| formula | space group | system | method | remark | result | measured |
|---|---|---|---|---|---|---|
| vanadium nickel silicide V2NiSi2 | C2/m, #12 | (001) slab, film 22.8 angstroms in thickness | DFT (PBEsol) | - | WF 4.34 eV | - |
| Cl2FHSr2 | P-4m2, #115 | I_Cl, 1-in-16 replacement | mBEEF | doubtful: it includes the strain energy of another functional's geometry | substitution energy E_sub 1.74 eV | - |
| scandium sesquisulfide (Sc2S3) | R-3c, #167 | (10-10) slab, film 3.7 angstroms in thickness | HISS | - | calculated min. direct gap 4.186 eV | bulk Sc2S3 (Fddd): band gap = 2.8 eV |
| barium zinc germanide BaZnGe | P63/mmc, #194 | - | PET-OMAD-S (machine-learned potential) | - | formation energy -0.49 eV atom⁻¹ | - |